Simulation summary

Crystal & System & Method & Remark & Result \\
\hline
Ge(111), with one F on each top Ge atom & etch step (*Ge)3GeF + H(g) → (*Ge)2GeHF + *Ge• (H• breaking the Ge-Ge back bond), 1.25 nm² cell & r²SCAN+rVV10 & a structure isn't fully relaxed & zero-point correction to the reaction energy (from the separated reactants to the product) 0.19 eV \\
otherwise adsorbate-free Si(001)(2×1) whose topmost atomic layer is Ge & reaction BCl* → B* + Cl* (decomposition of an adsorbed fragment; the group's Cl moves to a surface Ge atom that is two bonds from its site) bridging the two atoms of one dimer (Ge and Ge), cell area 2.36 nm² & r²SCAN+rVV10 & a state with two lone dangling bonds may have a lower, spin-polarized form; the reference surface isn't in its lowest form & zero-point correction to the reaction energy -0.01 eV \\
Si(100)(2×1)-F, one F atop each dimer atom & etch step (*Ge)2(*GeF)SiF + F(g) → (*Ge)(*GeF)SiF2 + *Ge• (F• breaking the Si-Ge back bond, from the Si side; Ge in place of three of the site's Si neighbours), 1.18 nm² supercell & r²SCAN+rVV10 & its electronic state is in doubt & zero-point correction to the reaction energy (from the separated reactants to the product) 0.06 eV \\